{"formula": "AlBN2", "sg": "R3m", "case": "neutral B-on-Al antisite, 52-atom cell, from the pure elements", "xc": "PBEsol+D3(BJ)", "formation enthalpy [eV]": -0.45}
{"formula": "BaGa", "sg": "No. 194", "case": "point defect V_Ga⁰, 24-atom cell, Ba-rich", "xc": "optB88-vdW", "remark": "doubtful: it includes the strain energy of another functional's geometry", "formation enthalpy [eV]": -0.17}
{"formula": "Ta2AlC", "sg": "No. 160", "case": "point defect V_C⁰, 28-atom cell, from the pure elements", "xc": "r²SCAN", "formation enthalpy [eV]": 2.34}
{"formula": "Hf2Ni3CuAl2", "sg": "No. 156", "case": "point defect Ni_i⁰, 32-atom cell, from the pure elements", "xc": "WC", "remark": "doubtful: it includes the strain energy of another functional's geometry", "formation enthalpy [eV]": 0.00}
{"formula": "TiHf2C2N", "sg": "P3m1", "case": "neutral C-on-N antisite, 24-atom cell, from the pure elements", "xc": "PBEsol", "formation enthalpy [eV]": 1.92}
{"formula": "CaCu2Bi2O4Se2", "sg": "No. 139", "case": "point defect V_Bi⁰, 33-atom cell, from the pure elements", "xc": "r²SCAN", "remark": "doubtful: it includes the strain energy of another functional's geometry", "formation enthalpy [eV]": 7.91}
{"formula": "TaWS2Se2", "case": "neutral S vacancy (next to 2 Ta and 1 W) in a sheet, 36-atom cell, from the pure elements", "xc": "MS-PBEl", "remark": "doubtful: it includes the strain energy of another functional's geometry", "formation enthalpy [eV]": 2.82}
{"formula": "NbCoAl5", "sg": "No. 123", "case": "point defect V_Al⁰ (12-fold site), 28-atom cell, from the pure elements", "xc": "rVV10", "formation enthalpy [eV]": 0.88}
{"formula": "Sc3GeN2", "sg": "No. 194", "case": "point defect V_Sc⁰ (6-fold site), 36-atom cell, from the pure elements", "xc": "PBEsol", "formation enthalpy [eV]": 5.06}
{"formula": "Ca2Pt7CuP3", "sg": "No. 119", "case": "point defect V_Pt⁰ (site 3 of 4), 26-atom cell, from the pure elements", "xc": "r²SCAN", "formation enthalpy [eV]": 1.30}
{"formula": "Sr2Ag4SbAs3", "sg": "P-4m2", "case": "neutral Sr vacancy, 30-atom cell, from the pure elements", "xc": "OFR2", "remark": "doubtful: it includes the strain energy of another functional's geometry", "formation enthalpy [eV]": 3.84}
{"formula": "ScNi6P4", "sg": "No. 187", "case": "point defect H_i⁰, 33-atom cell, from the pure elements", "xc": "LDA", "remark": "doubtful: it includes the strain energy of another functional's geometry", "formation enthalpy [eV]": 0.73}
{"formula": "Pt2Al", "sg": "I4/mmm", "case": "neutral O interstitial, 27-atom cell, Al-rich", "xc": "rMS-RPBEl", "remark": "doubtful: it includes the strain energy of another functional's geometry", "formation enthalpy [eV]": 0.96}
{"formula": "BeHgGeSe4", "sg": "No. 82", "case": "point defect Ge_Be⁰, 35-atom cell, from the pure elements", "xc": "r²SCAN", "formation enthalpy [eV]": 2.38}
{"formula": "Ni2Se3S", "case": "point defect Ni_Se⁰ (site 3 of 3) in a sheet, 36-atom cell, from the pure elements", "xc": "r²SCAN", "formation enthalpy [eV]": 1.78}
{"formula": "Cd2Hg2STe3", "sg": "No. 25", "case": "point defect V_Te⁰ (site 2 of 3), 32-atom cell, from the pure elements", "xc": "HSE06", "remark": "doubtful: it includes the strain energy of another functional's geometry", "formation enthalpy [eV]": 1.73}
{"formula": "InGaZnO4", "sg": "R3m", "case": "neutral Ag interstitial, 28-atom cell, from the pure elements", "xc": "r²SCAN", "formation enthalpy [eV]": 5.14}
{"formula": "MgZr3O", "sg": "No. 221", "case": "point defect Zr_Mg⁰, 35-atom cell, from the pure elements", "xc": "PBEsol", "formation enthalpy [eV]": -0.39}
{"formula": "In4AsSb3", "sg": "No. 6", "case": "point defect V_As⁰, 32-atom cell, from the pure elements", "xc": "PBEsol", "formation enthalpy [eV]": 2.17}
{"formula": "Ca2SnS4", "sg": "No. 55", "case": "point defect H_i⁰, 28-atom cell, from the pure elements", "xc": "HSE06", "remark": "doubtful: it includes the strain energy of another functional's geometry", "formation enthalpy [eV]": 0.93}
{"formula": "BaPtAl6", "sg": "P4/mmm", "case": "neutral Pt vacancy, 32-atom cell, from the pure elements", "xc": "mBEEF", "remark": "doubtful: it includes the strain energy of another functional's geometry", "formation enthalpy [eV]": 4.50}
{"formula": "CoNi3Cu2Al6", "sg": "Amm2", "case": "neutral Al-on-Ni antisite (site 1 of 3), 24-atom cell, from the pure elements", "xc": "r²SCAN", "formation enthalpy [eV]": 1.67}
{"formula": "Cs2TiSb2", "sg": "Ibam", "case": "neutral Cs vacancy, 30-atom cell, from the pure elements", "xc": "HSE06", "remark": "doubtful: it includes the strain energy of another functional's geometry", "formation enthalpy [eV]": 1.82}
{"formula": "ZnIn5Te8", "sg": "No. 5", "case": "point defect Zn_i⁰, 28-atom cell, from the pure elements", "xc": "BEEF-vdW", "remark": "doubtful: it includes the strain energy of another functional's geometry", "formation enthalpy [eV]": 0.48}
{"formula": "Ti4V2C3N3", "sg": "No. 99", "case": "point defect v_V⁰ (next to 5 C and 1 N), 48-atom cell, from the pure elements", "xc": "HSE06", "remark": "doubtful: it includes the strain energy of another functional's geometry", "formation enthalpy [eV]": 5.11}
{"formula": "Mg3Y3Ag2Zn", "sg": "No. 157", "case": "point defect Mg_Ag⁰, 27-atom cell, from the pure elements", "xc": "AM05", "remark": "doubtful: it includes the strain energy of another functional's geometry", "formation enthalpy [eV]": 0.81}
{"formula": "InGa5AlSb7", "sg": "Cm", "case": "neutral Sb vacancy (site 5 of 7), 42-atom cell, from the pure elements", "xc": "PET-OMat-S (machine-learned potential)", "formation enthalpy [eV]": 1.62}
{"formula": "TaWCN", "sg": "No. 187", "case": "point defect V_Ta⁰, 32-atom cell, from the pure elements", "xc": "HSE06", "remark": "doubtful: it includes the strain energy of another functional's geometry", "formation enthalpy [eV]": 4.42}
{"formula": "In8Te4Se3S", "sg": "No. 156", "case": "point defect S_i⁰, 48-atom cell, from the pure elements", "xc": "PBEsol", "remark": "doubtful: it includes the strain energy of another functional's geometry", "formation enthalpy [eV]": -0.24}
{"formula": "Hf2SnS5Se", "case": "point defect Se_S⁰ (site 2 of 5) in a sheet, 27-atom cell, from the pure elements", "xc": "r²SCAN+SOC", "remark": "doubtful: it includes the strain energy of another functional's geometry", "formation enthalpy [eV]": 0.23}
{"formula": "PbSnS2", "sg": "No. 12", "case": "point defect V_Sn⁰ (site 1 of 3), 48-atom cell, from the pure elements", "xc": "r²SCAN+SOC", "remark": "doubtful: it includes the strain energy of another functional's geometry", "formation enthalpy [eV]": 0.61}
{"formula": "Ge7S2Se2Te3", "sg": "No. 8", "case": "point defect V_Se⁰ (site 2 of 2), 56-atom cell, from the pure elements", "xc": "PET-OMAD-S (machine-learned potential)", "formation enthalpy [eV]": 2.20}